First-principles data

formula & space group & functional & result \\
\hline
RbKPb2S3 & Cm & DFT-r2SCAN & mean bond length at the K site for 4-fold coordination 3.085 Å; mean bond length at the Rb site for 4-fold coordination 3.224 Å \\
KNa3C4N4 & Pm & DFT-r2SCAN & mean bond length at the K site for 4-fold coordination 2.812 Å; mean bond length at the Na site for 4-fold coordination 2.464 Å \\
K2Na2ZrS3Se & Cm & DFT-r2SCAN & mean bond length at the K site for 4-fold coordination 3.220 Å \\